Computed values

Ge₄SSe₂Te (space group Pm), Pm-ordered, unlike-pair fraction 22% / DFT (LDA) / theoretical band-gap energy 0.72 eV
ordered CdS₀.₅Se₀.₅ (space group P3m1) / GLLB-SC / theoretical band-gap energy 1.63 eV
InBNP (space group P3m1) / DFT (r2SCAN) (remark: doubtful: the gap is so narrow that the bands may be crossed or inverted) / theoretical band-gap energy 0.11 eV
Ga₅Sb₄Bi (space group I4̄m2), lattice parameters set to In₅Sb₄Bi values / DFT-PBE / theoretical band-gap energy 0.00 eV